1. ordered Al0.5In0.5N (#115): SCAN+rVV10 ΔH_mix relative to AlN (F-43m) and InN (F-43m) 61.64 meV atom⁻¹